Calculated properties

Formula & Space group & Case & Functional & Remark & Result \\
\hline
tantalum nitride & P$\bar{6}$m2 & structure type WC, [0001] tensile test with a constant 2 GPa equal triaxial tensile prestress, otherwise relaxed, stress and strain zeroed after prestressing & r2SCAN & not checked against measurements; approximate; only a few wavevectors were tested & ideal strength (true stress, limited by phonon instability) 86.0 GPa; nominal tensile strain at the onset of instability 15.0 % \\
aluminum & Fm$\bar{3}$m & [11$\bar{2}$] shear on (111) at fixed hydrostatic p = 8 GPa, other σ$_{ij}$ relaxed, σ and ε taken with respect to the unsheared state at p & r2SCAN & not checked against measurements; approximate; only a few wavevectors were tested & ideal strength (true stress, limited by phonon instability) 5.09 GPa; engineering shear strain at the onset of instability 15.7 % \\
titanium nitride & Fm$\bar{3}$m & fully relaxed (110)[1$\bar{1}$0] shear deformation & r2SCAN & not checked against measurements; approximate; only a few wavevectors were tested & ideal strength (true stress, limited by phonon instability) 25.6 GPa; engineering shear strain at the onset of instability 12.4 % \\